Computed values

Within MACE-MPA-0 (machine-learned potential), the (11-20) surface of La2Ni2I [P-6m2] (4.1 Å film) is found to have a γ_surf of 0.7 J/m^2.